Compound, Space group, System, Functional, Remark, Result
α-HFeO2, -, "+1.5% biaxial strain in the (001) plane, other dimensions held", DFT (PBE), not the ground state; doubtful, density of states within about 0.4 eV of the Fermi level 0.658 states/eV per atom; spin polarisation near the Fermi level -18.97 %; energy relative to the unstrained cell 1.205 meV/atom
LaAl2B, P6222, "+2% uniaxial strain along [11-20], other dimensions held", DFT (PBE), -, "density of states within about 0.4 eV of the Fermi level 0.492 states/eV per atom; energy relative to the unstrained cell 3.087 meV/atom; uniaxial stress, positive in tension 2.646 GPa"
HfTi7N8, P2/m, -, DFT (PBEsol), -, density of states within about 0.4 eV of the Fermi level 0.398 states/eV per atom
F4 Ni3 O2, Pmn21, -, DFT-LDA, not the ground state, density of states within about 0.4 eV of the Fermi level 0.725 states/eV per atom; spin polarisation near the Fermi level -17.48 %; largest spin moment on one atom 0.990 μB
Ag1 Cu5 Sn2, Pm, +3% biaxial strain in the (100) plane, r²SCAN+rVV10, -, density of states within about 0.4 eV of the Fermi level 0.250 states/eV per atom
Nb3MoS8, Cm, -1.2% biaxial strain in the (100) plane, DFT (PBE), -, density of states within about 0.4 eV of the Fermi level 0.507 states/eV per atom
TiCo2, P63/mmc, -, DFT (PBEsol), -, density of states within about 0.4 eV of the Fermi level 1.377 states/eV per atom; spin polarisation near the Fermi level -10.54 %; largest spin moment on one atom 0.587 μB
ordered Zr0.5Ti0.5Si2, C2/m, "+1% biaxial strain in the (010) plane, other dimensions held", TPSS, -, density of states within about 0.4 eV of the Fermi level 0.315 states/eV per atom
Au3 In1 O2, Pmma, "+2.25% uniaxial strain along [001], other dimensions held", SCAN, -, density of states within about 0.4 eV of the Fermi level 0.166 states/eV per atom
Ru4CoNiAl6, Cmmm, -1% biaxial strain in the (001) plane, DFT (PBEsol), doubtful, density of states within about 0.4 eV of the Fermi level 0.511 states/eV per atom; spin polarisation near the Fermi level -12.36 %; largest spin moment on one atom 0.345 μB
C2 Hf1 Ta1, P2/m, +1.2% uniaxial strain along [100], vdW-DF, -, "density of states within about 0.4 eV of the Fermi level 0.266 states/eV per atom; energy relative to the unstrained cell 2.539 meV/atom; uniaxial stress, positive in tension 5.450 GPa"
Co1 Ni1 Si4, R-3m, -, r2SCAN meta-GGA, -, density of states within about 0.4 eV of the Fermi level 0.179 states/eV per atom
Nb1 O8 V2 W1, Imm2, -, DFT (PBE), -, density of states within about 0.4 eV of the Fermi level 0.460 states/eV per atom; spin polarisation near the Fermi level 32.75 %; largest spin moment on one atom 1.677 μB
Si2 Sn1, Cm, on the lattice of GeSi2, DFT (PBEsol), -, density of states within about 0.4 eV of the Fermi level 0.082 states/eV per atom; shear modulus (Hill average) 24.75 GPa; Young's modulus (Hill average) 68.67 GPa
MoB2, P63/mmc, -, DFT (PBE), -, density of states within about 0.4 eV of the Fermi level 0.293 states/eV per atom
Ag3 Bi2 P1 Se6, P-3m1, -, DFT (PBE), doubtful, density of states within about 0.4 eV of the Fermi level 0.123 states/eV per atom
N6 Ta2 Ti3 V1, Amm2, -, DFT (PBE), -, density of states within about 0.4 eV of the Fermi level 0.461 states/eV per atom
ordered Hf0.25Zr0.75Se2, R-3m, +3.6% shear strain between [0001] and [1-100], r²SCAN+rVV10, -, density of states within about 0.4 eV of the Fermi level 0.315 states/eV per atom
C2 Nb1 Si1, Pm, -, DFT (PBEsol), -, density of states within about 0.4 eV of the Fermi level 0.310 states/eV per atom
Pt2 S2 Se1 Te1, P3m1, -, r2SCAN meta-GGA, -, density of states within about 0.4 eV of the Fermi level 0.520 states/eV per atom
ordered TiSe0.5Te1.5, P21/m, on the lattice of Mo2SeTe3, optB88-vdW, -, density of states within about 0.4 eV of the Fermi level 0.539 states/eV per atom
Mo3 Re1 S8, P-6m2, -3% biaxial strain in the (0001) plane, PBE+D3(BJ), -, "density of states within about 0.4 eV of the Fermi level 0.211 states/eV per atom; largest spin moment on one atom 0.000 μB; energy relative to the unstrained cell 21.94 meV/atom; mean in-plane stress, positive in tension -7.315 GPa"
Ta2WCo9, R3m, -0.75% uniaxial strain along [0001], DFT (PBE), -, density of states within about 0.4 eV of the Fermi level 0.933 states/eV per atom
C4 Ta1 Ti4 W3, Cm, "+3% biaxial strain in the (001) plane, other dimensions held", r2SCAN meta-GGA, -, "density of states within about 0.4 eV of the Fermi level 0.654 states/eV per atom; energy relative to the unstrained cell 33.84 meV/atom; mean in-plane stress, positive in tension 13.23 GPa"
orthorhombic TiNiSi, Pnma, +2% biaxial strain in the (001) plane, DFT-LDA, -, "density of states within about 0.4 eV of the Fermi level 0.546 states/eV per atom; energy relative to the unstrained cell 10.87 meV/atom; mean in-plane stress, positive in tension 6.671 GPa"
rock-salt CuO, -, -, DFT-LDA, -, density of states within about 0.4 eV of the Fermi level 0.682 states/eV per atom
Re1 S2 Se2 W1, Pm, -, LDA (VWN), -, density of states within about 0.4 eV of the Fermi level 0.184 states/eV per atom
Nb2 S1 Se7 W2, Pm, "+2% biaxial strain in the (001) plane, other dimensions held", PBE+D3(BJ), -, "density of states within about 0.4 eV of the Fermi level 0.447 states/eV per atom; energy relative to the unstrained cell 9.801 meV/atom; mean in-plane stress, positive in tension 3.925 GPa"
Ga3 Ge1 S7 Sb1, P3m1, -, rVV10, -, density of states within about 0.4 eV of the Fermi level 0.114 states/eV per atom
F3 Pd4 S5, Imm2, -, r2SCAN meta-GGA, -, density of states within about 0.4 eV of the Fermi level 0.478 states/eV per atom
O4 Ru1 Ti1, P21/c, -, r2SCAN meta-GGA, -, density of states within about 0.4 eV of the Fermi level 0.344 states/eV per atom; spin polarisation near the Fermi level -77.41 %; largest spin moment on one atom 1.127 μB
In1 Li1 O1, C2/m, -, r2SCAN meta-GGA, -, density of states within about 0.4 eV of the Fermi level 0.115 states/eV per atom